Calculated properties

Calculations on an O atom (bonded to 3 Ga; 3.60 Å from the defect) at an O vacancy (charge 0; the missing O was bonded to 3 Ga and 1 Zn; nearest metals Ga at 1.6 Å, Ga at 1.8 Å, Ga at 2.1 Å, Zn at 2.7 Å and Ga at 3.5 Å) in a-Ga-Zn-O (cation ratio Ga:Zn = 5:1) with LAK on r2SCAN geometries (remark: such values missed their lab check; a learned potential made the glass) yield a ¹⁷O NMR quadrupolar coupling parameter C_Q of 5.36 MHz.
Calculations on an O atom (bonded to 5 Zn at 1.96 to 2.26 Å) in a-Ga-Zn-O (cation ratio Ga:Zn = 1:2) (defect-free, quenched sample 5) with r²SCAN (remark: such values missed their lab check; a learned potential made the glass) yield a ¹⁷O NMR quadrupolar coupling parameter C_Q of -1.48 MHz and a η$_{Q}$ of 0.87.
Calculations on Cu$_{\mathrm{i}}$-Sc$_{\mathrm{Hf}}$ in m-HfO$_{2}$ (net spin 1 μB at charge +1 and 0 μB at charge 0) with HSE06 (remark: such barriers missed their lab check, and real ones can be far lower) yield a classical barrier for electron capture at charge state +1 (configuration-coordinate diagram) of 0.90 eV and a Marcus electron-capture barrier, q = +1 of 0.29 eV.
With HSE06 band edges on the r2SCAN+rVV10 line-up, we obtain for a shorted metal-ferroelectric-metal structure of Pca2_1 ZrO$_{2}$(001) with B-terminated ZrB$_{2}$(0001) as top and bottom electrodes (8 cation planes thick, AlB2-type ZrB2 strained to fit the film, abrupt single-domain model, polarization counted from cubic fluorite) (remark: this method missed its lab check) an electron Schottky barrier height with polarization pointing toward the interface of 2.49 eV.
With DD-r2SCAN, we obtain for H$_{\mathrm{i}}$-Cu$_{\mathrm{Zn}}$ in ZnO (net spin 1 μB at charge +1 and 0 μB at charge 0) (remark: such values missed their lab check) an emission linewidth at 0 K for hole capture by the 0 charge state of 0.45 eV.
With HSE06, we obtain for the W$_{\mathrm{i}}$ defect in ordered AlSb$_{0.75}$As$_{0.25}$ [P$\bar{4}$3m] (an ordered alloy) (remark: a lower state may be missing; this method missed its lab check) a most positive stable charge state of 2 e and a lowest thermodynamically stable charge state of 0.00 e.
Calculations on oxygen vacancy in amorphous In–Sn–Zn–O (In:Sn:Zn = 4:1:1) (21 sampled sites that can trap electrons, Fermi level at the conduction band minimum) with HISS (remark: a learned potential made the glass; not checked against measurements) yield a percentage of sites favoring the +2 charge state energetically of 86 % and a percentage of sites favoring the 0 charge state energetically of 14 %.
Calculations on a Zn atom (bonded to 4 O; 2.90 Å from the defect) at an O vacancy (charge 0; the missing O was bonded to 1 In and 2 Ga; nearest metals Ga at 1.5 Å, Ga at 1.6 Å, In at 2.3 Å, Zn at 2.9 Å and Zn at 2.9 Å) in a-InGaZnO (In:Ga:Zn = 1:2:1) with r²SCAN (remark: not checked against measurements; a learned potential made the glass; with the core hole its sign may differ) yield an initial-state Zn 1s core-level binding energy shift relative to the Zn average in the defect-free film of 0.20 eV and a Zn 1s binding energy shift without final-state effects, relative to the same atom in the absence of the defect of -0.02 eV.
With r2SCAN with half a core hole, we obtain for the mean spectrum of 8 random O atoms in a-InGaZnO (In:Ga:Zn = 2:1:2) (defect-free, quenched sample 7, 1 eV broadening, energy scale calibrated to ZnO's measured peak) (remark: not checked against measurements; a learned potential made the glass) an O K-edge XAS peak cross-section (1st of 2 peaks) of 0.91 Mb and a σ$_{abs}$ at O K-edge peak 2 of 2 of 1.05 Mb.
With binary-encounter-Bethe (BEB) theory on G0W0 levels//ωB97X-D3(BJ), we obtain for gaseous ScCl3(OH2) (name: aquatrichloroscandium) (remark: not checked against measurements) a Maxwell-averaged electron ionisation rate coefficient ⟨σv⟩ at T$_{e}$ = 2 eV of 3.4e-16 m³/s, a Maxwell-averaged electron ionisation rate coefficient ⟨σv⟩ at T$_{e}$ = 3 eV of 3.3e-15 m³/s, a Maxwell-averaged electron ionisation rate coefficient ⟨σv⟩ at T$_{e}$ = 5 eV of 2.3e-14 m³/s and a Maxwell-averaged electron ionisation rate coefficient ⟨σv⟩ at T$_{e}$ = 10 eV of 1.2e-13 m³/s.
With r2SCAN+rVV10, we obtain for held-flat layered hexagonal Al$_{0.75}$Sc$_{0.25}$N with mutually compensating vacancies on the cation (2.08%) and N (2.08%) sublattices (stress-free, one quasi-random Al35Sc12N47 cell) a mean Al charge state from Bader partitioning, positive for electron loss of 2.51 e, a mean Sc charge state from Bader partitioning, positive for electron loss of 1.87 e and a mean N charge state from Bader partitioning, positive for electron loss of -2.35 e.
Calculations on a Cl atom (bonded to Si, and to Ti of the surface; one of 2 alike) of intact adsorbed SiMe2Cl2 on clean TiN(100) (coverage 0.86 per nm²) with r2SCAN on r2SCAN+rVV10 geometries (remark: partly dissociated, with a bond stretched by over 18%; at best metastable, as a reacted form is lower) yield a ground-state Bader charge of Cl of -0.74 e, a QTAIM charge of Cl in the presence of the core hole, including the hole's charge of -0.06 e and a Bader electrons gained by the adsorbate upon core-hole creation (overestimates the charge transfer) of 0.36.
With PBEsol on r2SCAN geometries, we obtain for dissolved Mo in ZrC [Fm-3m] (rich limits set by the pure elements or spontaneous vacancies, ignoring other compounds) (remark: the same calculation in r2SCAN missed its lab check; this route is in doubt) an equilibrium activation energy for diffusion by the Zr vacancy mechanism, relative to its most stable site (Zr-rich limit) of 12.41 eV and an activation energy for Zr-vacancy-mediated diffusion at equilibrium under C-rich conditions, referenced to the most stable site of 11.44 eV.
Calculations on wurtzite Al0.67Sc0.33N with Mg on 4.17% of the cation sites and Si on 4.17% of the cation sites (stress-free, one quasi-random Al28Sc16Si2Mg2N48 cell, uniform polarization reversal through the layered hexagonal structure) with HSE06 on r2SCAN+rVV10 geometries yield a computed energy gap (at the transition state) of 2.93 eV.
Calculations on Sr on Hf's site next to a vacancy of O in HfZrO4 [Pc] (polar orthorhombic phase, Hf and Zr in alternate (001) planes, charge +1, spin 1/2, on the O site with 2 Hf and 1 Zr at a mean 2.11 Å, about C1 symmetry, nucleus: Hf with 8 O at 2.05 to 2.83 Å, 2.83 Å from the atom with the most spin) with HSE06 (remark: this charge is never the stable one; the isotropic part lacks core polarization) yield a Hf-177 isotropic HFCC of -9.09 MHz and a dipolar ¹⁷⁷Hf hyperfine coupling constant T (A∥ = a$_{iso}$ + 2T) of -0.41 MHz.
Calculations on an O vacancy close to the o-HfO$_{2}$(100)/a-SiO$_{2}$ heterointerface (0.3 Å into the orthorhombic HfO2 from interface 1) with HSE06 (remark: one site in one model; this method missed its lab check) yield a trap level E$_{t}$(0/-1) referenced to E$_{V}$ of orthorhombic HfO$_{2}$ of 5.04 eV and a trap level E$_{t}$(-1/-2) referenced to E$_{V}$ of orthorhombic HfO$_{2}$ of 5.13 eV.
With r2SCAN+rVV10, we obtain for a bilayer of H-WSTe (Te-W-S from the bottom) on H-WSTe (S-W-Te from the bottom) sliding from AbA BaB to AbA CbC stacking (sites lettered from the bottom, anions in capitals) (remark: not checked against measurements) a peak interlayer shear stress on sliding from AbA BaB stacking of 785 MPa.
With PBE0-D3(BJ)/SMD//B3LYP-D4 with 12 explicit outer waters, we obtain for the aqueous equilibrium [TaO(OH)4(H2O)]⁻ + C7H6O3 ⇌ [TaO(C7H4O3)(OH)2(H2O)]⁻ + 2 H2O (ligand, in any protonation state: salicylate) (remark: not checked against measurements, and ωB97M-V/SMD's mean absolute error on binding constants is 2.5 log units) a log K at 25 °C of 11.0.
Calculations on the etch step (*O)3Si(OH) + H2O(g) → (*O)2Si(OH)2 + *OH (H2O breaking the Si-O back bond) on α-cristobalite SiO$_{2}$(101) surface with 4.9 NH$_{2}$ groups per nm² (1.63 nm² cell) with transition-state theory on r2SCAN+rVV10 (remark: this method missed its lab check on barriers; a higher saddle may lie on the way; the surface is metastable, as it has a lower form) yield a common logarithm of the rate in s⁻¹ per empty site for crossing the barrier from the gas at 1 Torr and 25 °C of -16.9, a common logarithm of the rate in s⁻¹ per empty site for crossing the barrier from the gas at 1 Torr and 250 °C of -8.9, a common logarithm of the rate in s⁻¹ per empty site for crossing the barrier from the gas at 1 Torr and 600 °C of -4.5, a common logarithm of the rate coefficient in s⁻¹ for crossing the barrier from the adsorbed state at 25 °C of -14.6, a common logarithm of the rate coefficient in s⁻¹ for crossing the barrier from the adsorbed state at 250 °C of -2.9 and a common logarithm of the rate coefficient in s⁻¹ for crossing the barrier from the adsorbed state at 600 °C of 3.4.
With r2SCAN+rVV10, we obtain for Y/W co-doped orthorhombic Pbcn HfO$_{2}$ with 6.25% Y and 3.12% W on the cation sites (stress-free, one quasi-random Hf29Y2WO64 cell) an effective coordination number of oxygen of 2.8 and a mean bond length at O sites of 2.074 Å.
Calculations on the breaking of the Si-N bond of the SiN_x model cluster Si(NHSiH$_{3}$)$_{2}$F-NHSiH$_{3}$ by the H$_{3}$PO$_{4}$/H$_{3}$O⁺ pair in water (3 further explicit waters, etchant at 1 mol/L, its parts already together, associative path) with r2SCAN-D4/SMD//B3LYP-D4 (remark: this method missed its lab check; the change with temperature is unreliable; ωB97M-V's Si-N barriers are far below those from measured etch rates) yield a log10 of the Eyring rate constant per bond (s⁻¹) at 80 °C and 1 M preassociated etchant of 6.4 and a log10 of the Eyring rate constant per bond (s⁻¹) at 160 °C and 1 M preassociated etchant of 5.8.
With optB88-vdW//rev-vdW-DF2, we obtain for F* on Si-terminated PtSi(011) (b < a < c) pre-covered with 12.7 Pt nm⁻² (1.58 nm² cell) (remark: the same calculation in rev-vdW-DF2 missed its lab check on clean surfaces; the surface itself rearranges; the layer has a lower arrangement that the search missed; the layer is metastable) a ΔE$_{ads}$ (negative for stable adsorption) of -5.16 eV.
With r2SCAN+rVV10, we obtain for the reaction ZnEt2 → ZnEt* + Et* (dissociative adsorption) on unpassivated Re(0001) surface (1.05 nm² cell) a zero-point energy correction to the reaction energy from the separated reactants to the product of -0.04 eV.
Calculations on the gas-phase oxidative addition Rh(C2H4)Cp + SiHCl3 → RhH(SiCl3)(C2H4)Cp with PBE0-D3(BJ)//ωB97X-D3(BJ) (remark: the same calculation in ωB97M-V missed its lab check on activation energies) yield an enthalpy of the singlet transition state relative to the separated reactants at 298 K of -26.6 kJ mol⁻¹.